DFT results

DFT-r2SCAN run on Mg2Pd5Zn (space group Pbam) finished: mean atoms-in-molecules (AIM) basin volume for Mg = 5.3 Å3, mean atoms-in-molecules (AIM) basin volume for Pd = 19.4 Å3, mean atoms-in-molecules (AIM) basin volume for Zn = 11.8 Å3
r2SCAN+U run on CaCr3O(PO4)3 (space group P2_1/m) finished: mean atoms-in-molecules (AIM) basin volume for Ca = 12.4 Å3, mean atoms-in-molecules (AIM) basin volume for Cr = 8.2 Å3, mean atoms-in-molecules (AIM) basin volume for P = 2.8 Å3, mean atoms-in-molecules (AIM) basin volume for O = 14.5 Å3
DFT-r2SCAN run on TiTa5C6 (space group C2/m) finished: mean atoms-in-molecules (AIM) basin volume for Ti = 8.0 Å3, mean atoms-in-molecules (AIM) basin volume for Ta = 10.7 Å3, mean atoms-in-molecules (AIM) basin volume for C = 11.7 Å3
DFT-r2SCAN run on AgMnSeF2 (space group P4/mmm) finished: mean atoms-in-molecules (AIM) basin volume for Ag = 20.8 Å3, mean atoms-in-molecules (AIM) basin volume for Mn = 9.2 Å3, mean atoms-in-molecules (AIM) basin volume for Se = 25.4 Å3, mean atoms-in-molecules (AIM) basin volume for F = 13.4 Å3
DFT-r2SCAN run on CaBeZr2N4 (space group Cmcm) finished: mean atoms-in-molecules (AIM) basin volume for Ca = 12.1 Å3, mean atoms-in-molecules (AIM) basin volume for Be = 1.6 Å3, mean atoms-in-molecules (AIM) basin volume for Zr = 10.5 Å3, mean atoms-in-molecules (AIM) basin volume for N = 14.9 Å3
DFT-r2SCAN run on Ba2CdRuO6 (space group C2/m) finished: mean atoms-in-molecules (AIM) basin volume for Ba = 22.4 Å3, mean atoms-in-molecules (AIM) basin volume for Cd = 12.9 Å3, mean atoms-in-molecules (AIM) basin volume for Ru = 9.1 Å3, mean atoms-in-molecules (AIM) basin volume for O = 12.8 Å3
DFT-r2SCAN run on HfCoRu2C (space group P4/mmm) finished: mean atoms-in-molecules (AIM) basin volume for Hf = 12.5 Å3, mean atoms-in-molecules (AIM) basin volume for Co = 11.4 Å3, mean atoms-in-molecules (AIM) basin volume for Ru = 15.9 Å3, mean atoms-in-molecules (AIM) basin volume for C = 7.7 Å3
DFT-r2SCAN run on Ni2Sc3B2N3 (space group I4/mmm) finished: mean atoms-in-molecules (AIM) basin volume for Ni = 11.0 Å3, mean atoms-in-molecules (AIM) basin volume for Sc = 9.1 Å3, mean atoms-in-molecules (AIM) basin volume for B = 6.3 Å3, mean atoms-in-molecules (AIM) basin volume for N = 13.8 Å3
DFT-r2SCAN run on Sc2In3 (space group Fdd2) finished: mean atoms-in-molecules (AIM) basin volume for Sc = 13.6 Å3, mean atoms-in-molecules (AIM) basin volume for In = 29.2 Å3
DFT-r2SCAN run on Fe4Al3Si (space group P4/mmm) finished: mean atoms-in-molecules (AIM) basin volume for Fe = 15.7 Å3, mean atoms-in-molecules (AIM) basin volume for Al = 7.4 Å3, mean atoms-in-molecules (AIM) basin volume for Si = 9.9 Å3
r2SCAN+rVV10 run on C6H18CoHgN4S5Sb2 (space group P-1) finished: mean atoms-in-molecules (AIM) basin volume for N = 11.6 Å3, mean atoms-in-molecules (AIM) basin volume for H = 5.4 Å3, mean atoms-in-molecules (AIM) basin volume for Hg = 24.3 Å3, mean atoms-in-molecules (AIM) basin volume for Co = 11.6 Å3, mean atoms-in-molecules (AIM) basin volume for Sb = 25.8 Å3, mean atoms-in-molecules (AIM) basin volume for C = 7.5 Å3
DFT-r2SCAN run on Mn5P4 (space group I4/m) finished: mean atoms-in-molecules (AIM) basin volume for Mn = 10.8 Å3, mean atoms-in-molecules (AIM) basin volume for P = 20.8 Å3
DFT-r2SCAN run on Sr2CaSi6 (space group P6/mmm) finished: mean atoms-in-molecules (AIM) basin volume for Sr = 18.8 Å3, mean atoms-in-molecules (AIM) basin volume for Ca = 14.8 Å3, mean atoms-in-molecules (AIM) basin volume for Si = 24.2 Å3
DFT-r2SCAN run on Sr2Mn2P2N (space group C2/m) finished: mean atoms-in-molecules (AIM) basin volume for Sr = 18.2 Å3, mean atoms-in-molecules (AIM) basin volume for Mn = 12.3 Å3, mean atoms-in-molecules (AIM) basin volume for P = 28.3 Å3, mean atoms-in-molecules (AIM) basin volume for N = 15.6 Å3
DFT-r2SCAN run on Sr3CaIrO6 (space group R-3c) finished: mean atoms-in-molecules (AIM) basin volume for Sr = 16.3 Å3, mean atoms-in-molecules (AIM) basin volume for Ca = 11.8 Å3, mean atoms-in-molecules (AIM) basin volume for Ir = 11.9 Å3, mean atoms-in-molecules (AIM) basin volume for O = 14.0 Å3
r2SCAN+rVV10 run on C10H8Cl2N2S2Si (space group P-1) finished: mean atoms-in-molecules (AIM) basin volume for N = 12.1 Å3, mean atoms-in-molecules (AIM) basin volume for H = 6.3 Å3, mean atoms-in-molecules (AIM) basin volume for Si = 4.1 Å3, mean atoms-in-molecules (AIM) basin volume for C = 10.4 Å3, mean atoms-in-molecules (AIM) basin volume for S = 28.5 Å3, mean atoms-in-molecules (AIM) basin volume for Cl = 32.0 Å3
DFT-r2SCAN run on Mn5B2P (space group I4/mcm) finished: mean atoms-in-molecules (AIM) basin volume for Mn = 9.6 Å3, mean atoms-in-molecules (AIM) basin volume for B = 8.4 Å3, mean atoms-in-molecules (AIM) basin volume for P = 14.6 Å3
DFT-r2SCAN run on La4PdN2 (space group Cmcm) finished: mean atoms-in-molecules (AIM) basin volume for La = 23.8 Å3, mean atoms-in-molecules (AIM) basin volume for Pd = 31.6 Å3, mean atoms-in-molecules (AIM) basin volume for N = 16.8 Å3
DFT-r2SCAN run on Mg4Ir7As6 (space group Im-3m) finished: mean atoms-in-molecules (AIM) basin volume for Mg = 5.5 Å3, mean atoms-in-molecules (AIM) basin volume for Ir = 19.9 Å3, mean atoms-in-molecules (AIM) basin volume for As = 17.6 Å3
DFT-r2SCAN run on Fe2Pd8Ag (space group C2/m) finished: mean atoms-in-molecules (AIM) basin volume for Fe = 10.5 Å3, mean atoms-in-molecules (AIM) basin volume for Pd = 15.8 Å3, mean atoms-in-molecules (AIM) basin volume for Ag = 15.3 Å3
DFT-r2SCAN run on ScHf5Si4 (space group P4/m) finished: mean atoms-in-molecules (AIM) basin volume for Sc = 11.7 Å3, mean atoms-in-molecules (AIM) basin volume for Hf = 16.4 Å3, mean atoms-in-molecules (AIM) basin volume for Si = 21.8 Å3
DFT-r2SCAN run on BaCu4Si2 (space group Cmmm) finished: mean atoms-in-molecules (AIM) basin volume for Ba = 26.1 Å3, mean atoms-in-molecules (AIM) basin volume for Cu = 14.3 Å3, mean atoms-in-molecules (AIM) basin volume for Si = 21.0 Å3
r2SCAN+rVV10 run on C8H20N2O4 (space group P-1) finished: mean atoms-in-molecules (AIM) basin volume for C = 8.1 Å3, mean atoms-in-molecules (AIM) basin volume for H = 5.4 Å3, mean atoms-in-molecules (AIM) basin volume for O = 17.7 Å3, mean atoms-in-molecules (AIM) basin volume for N = 13.2 Å3
DFT-r2SCAN run on MoNi3Zn2 (space group P4/mmm) finished: mean atoms-in-molecules (AIM) basin volume for Mo = 13.7 Å3, mean atoms-in-molecules (AIM) basin volume for Ni = 12.0 Å3, mean atoms-in-molecules (AIM) basin volume for Zn = 11.2 Å3